DFT results

orthorhombic Ru2AgCu3 in Amm2, no. 38 / MS1 / calculated band gap: 0.00 eV
In6Al7 in R-3m, (10-11) surface, 14.3 Å film / DFT-HSE06 / calculated band gap: 0.00 eV
hexagonal indium bismuthide(11-20) surface in P-6m2, no. 187, 5.1 Å film / DFT-HSE06 / calculated band gap: 0.00 eV
K6O2Se in P-31m, (11-20) surface, 13.8 Å film / HISS+SOC / calculated band gap: 2.24 eV